DFT results

1. Cr5 Cs1 Se8 in C2/m, monoclinic, neutral Cr monovacancy (V_Cr) (site 3 of 3), cell size N_atoms = 28: r²SCAN average outward displacement of the defect's nearest neighbors 0.091 angstrom, maximum change in position of a host atom 0.154 angstrom
2. A15 trimolybdenum silicide: OFR2 density of electronic states g(E) within roughly 0.4 eV on either side of the Fermi level 0.486 states/eV per atom